1. scandium gallium oxide (ScGa3O6) in R3: PBE E_mix (ref. Sc2O3 and Ga2O3, both R-3c) 21.93 meV/atom
2. ScGaO3 in R3c: AM05 E_mix (ref. Sc2O3 and Ga2O3, both R-3c) 30.72 meV/atom